DFT results

SiCl4* dissociation to SiCl3* and Cl* on C6H6-precovered (1.7 nm⁻²), Si-terminated C54-TiSi2(111), 1.82 nm² surface supercell
functional: r²SCAN+rVV10//rev-vdW-DF2
remark: the same calculation in rev-vdW-DF2 missed its lab check on clean surfaces' barriers; the clean surface's cell may differ in width
E_TS(covered) − E_TS(clean), both relative to the gas phase: -0.19 eV

Sn at the Ru(0001)/Si-terminated 3C-SiC(111) coincidence interface, one solute per 0.76 nm² of interface, lattice-matched at 4:3 surface cells with a 30° twist, mismatch strain of 1.4% and 1.4% taken up by SiC
functional: RPBE
remark: not checked against measurements; an idealized interface, with no sites tried inside the SiC
segregation energy at the most stable site, relative to a substitutional site in bulk Ru (negative = favorable segregation): -0.79 eV

non-crystalline In–Ga–Zn oxide with [In]:[Ga]:[Zn] = 3:1:1, O atom (bonded to 3 In; 3.58 Å from the defect) at an O vacancy holding two H (charge +2; as one H on metal and a hydroxyl; the missing O was bonded to 3 In and 1 Zn; nearest metals In at 2.1 Å, In at 2.2 Å, Zn at 2.7 Å, In at 2.7 Å and Zn at 2.9 Å)
functional: r2SCAN
remark: not checked against measurements; a learned potential made the glass; without the cell's charged background, about 0.2 eV higher per unit of positive charge; with the core hole its sign may differ
O 1s XPS binding energy shift (initial-state approximation) referenced to the mean of all O sites in the defect-free film: 0.03 eV
initial-state ΔBE(O 1s) vs. the same atom without the defect: 0.11 eV

amorphous In-Ga-Zn oxide (In:Ga:Zn = 2:1:2), In atom (with a share of the trapped electrons; neighbours O at 2.16, 2.19 and 2.21 Å; nearest metal Zn at 2.59 Å; 1.94 Å from the defect) at an O vacancy with one H 3.5 Å away (charge -1; as H on metal; the missing O was bonded to 1 In, 1 Ga and 1 Zn; the metals nearest to the vacant site are Zn at 1.7 Å, In at 1.9 Å, In at 2.4 Å, Zn at 3.3 Å and In at 3.4 Å)
functional: LAK ΔSCF on r²SCAN geometries
remark: not checked against measurements; a learned potential made the glass; it may ionize in a larger cell; metals trap two of the electrons, and in HSE06 such forms are almost never as stable as charge +1; without the cell's charged background, about 0.2 eV higher per unit of positive charge
In 3d core-level binding energy shift relative to the In average in the defect-free film: -0.38 eV

clean (-111)-oriented monoclinic HfO2 surface, surface O atom (bonded to 2 Hf, and to Si of the adsorbate; 0.1 Å above the adsorbate-free surface's top heavy atom) beside reacted SiMe3F (split into C3H9Si (on O) and F (on Hf)), areal coverage of 0.76 per square nanometer
functional: r²SCAN ΔSCF on r²SCAN+rVV10 geometries
remark: its lab check passed, but had no case like this; other products may be lower
O 1s core ionization energy (relative to the vacuum level of the surface with no adsorbate, calibrated using one experimental peak): 536.31 eV
O 1s CLS relative to the substrate component: 0.82 eV
O 1s BE shift from the substrate line (initial-state part only): 0.18 eV
relaxation contribution to the O 1s chemical shift with respect to the substrate peak: 0.64 eV

non-crystalline In–Ga–Zn oxide with [In]:[Ga]:[Zn] = 2:3:1, In atom (bonded to 5 O at 2.07 to 2.34 Å), melt-quench model no. 8, without defects
functional: LAK on r²SCAN geometries
remark: such values missed their lab check, which had only other elements; a learned potential made the glass
indium-115 quadrupolar coupling C_Q: 297 MHz

amorphous Ga-Zn oxide (Ga:Zn = 1:5), O atom (bonded to 2 Ga and 1 Zn; 2.87 Å from the defect) at an O vacancy (charge +2; the missing O was bonded to 1 Ga and 2 Zn; nearest metals Zn at 2.2 Å, Zn at 2.3 Å, Ga at 2.7 Å, Ga at 3.1 Å and Zn at 3.3 Å)
functional: r2SCAN
remark: not checked against measurements; a learned potential made the glass; includes a lasting rearrangement of the glass; without the cell's charged background, about 0.2 eV higher per unit of positive charge; with the core hole its sign may differ
O 1s XPS binding energy shift (initial-state approximation) referenced to the mean of all O sites in the defect-free film: 0.07 eV
initial-state ΔBE(O 1s) vs. the same atom without the defect: -0.15 eV

P21/c-phase Hf0.5Zr0.5O2 with 6.25% of the cation sites taken by Y and 3.12% of the anion sites taken by H, no applied stress, one SQS realization with cell contents Hf15Zr15Y2O62H2
functional: LDA
remark: not checked against measurements
shortest pseudocubic lattice parameter: 5.090 Å
middle pseudocubic lattice parameter: 5.159 Å
largest of the three pseudocubic cell lengths: 5.251 Å

MoF6 adsorbed on Si-terminated tetragonal MoSi2(112) precovered with 14.5 F per nm², 1.24 nm² cell
functional: rev-vdW-DF2
remark: the surface itself rearranges; the layer rearranges into a lower form than its reference; it may split as it lands; the layer has a lower arrangement that the search missed; may include a further rebuilding of the surface
net charge of the adsorbed species by Bader analysis: -0.53 e
adsorption-induced work function change: -0.15 eV
largest harmonic frequency of the adsorbed species: 721 1/cm

w-AlN, pair made of a Sc dopant on an Al site and a Si dopant on an Al site, charge 0, spin 1/2, about C1 symmetry, nucleus: Al with 4 N at 1.87 to 1.90 Å, 5.32 Å from the atom with the most spin
functional: PBEsol on HSE06 geometries
remark: the isotropic part lacks core polarization
²⁷Al Fermi contact coupling A_iso: 42.6 MHz
²⁷Al dipolar hyperfine coupling b (A_∥ = a_iso + 2b): 0.92 MHz

rock-salt Al0.75Sc0.25N co-doped with 8.33 at.% Mg and 8.33 at.% Si (cation basis), no applied stress, one SQS realization with cell contents Al28Sc12Si4Mg4N48
functional: r²SCAN+rVV10
effective coordination number of Al: 5.8
average first-shell bond length of Al: 2.052 Å
effective coordination number of Sc: 5.9
average first-shell bond length of Sc: 2.155 Å
effective coordination number of Mg: 5.8
average first-shell bond length of Mg: 2.146 Å

C vacancy near the interface of nitridated SiO2 with the polar faces of 4H-SiC, 3.2 Å into the 4H-SiC from interface 2, the C face, (000-1), of 4H-SiC against nitrided SiO2, at a site bonded to 4 Si
functional: r2SCAN
remark: one site in one model; one charge is only metastable; includes a wider rearrangement of the stack; involves a charge that breaks a bond of the interface's own; the same calculation in HSE06 missed its lab check
-1/-2 trap level above the valence band edge of 4H-SiC: 2.74 eV

hexagonal BN, pair made of an Al dopant on a B site and a Be dopant on a B site, at the measured lattice, charge 0, spin 1/2, about C1 symmetry, nucleus: Al with 4 N at 1.75 to 2.03 Å, part of the defect, 1.79 Å from the atom with the most spin
functional: HSE06
remark: the isotropic part lacks core polarization
²⁷Al Fermi contact coupling A_iso: -35.3 MHz
²⁷Al dipolar hyperfine coupling b (A_∥ = a_iso + 2b): 4.88 MHz

reaction CoCp2* → Co(cyclo[CCHCHCHCH])(Cp)* + H* on Co/Si-terminated CoSi(100) precovered with 2.6 N(CH3)2 per nm², 1.56 nm² surface supercell
functional: optB88-vdW//rev-vdW-DF2
remark: the same calculation in rev-vdW-DF2 missed its lab check on clean surfaces' barriers
E_a from the adsorbed reactant: 0.39 eV
E_TS(covered) − E_TS(clean), both relative to the gas phase: 0.46 eV

the gas-phase dissociative electron attachment e⁻ + MoCl3(NCMe)2 → MoCl3(NCMe)⁻ (rearranged) + MeCN, NCMe: acetonitrile
functional: r²SCAN-D4//ωB97X-D3(BJ)
remark: not checked against measurements
thermodynamic threshold energy at 0 K: -1.47 eV

Si3H8* → SiH3SiHSiH3* + H* on O-precovered, Si-terminated tetragonal WSi2(112) (12.9 O/nm²), 1.24 nm² surface supercell
functional: rev-vdW-DF2
remark: this method missed its lab check on clean surfaces' barriers; the surface itself rearranges; it may split as it lands; may include a further rebuilding of the surface
E_a from the adsorbed reactant: 1.19 eV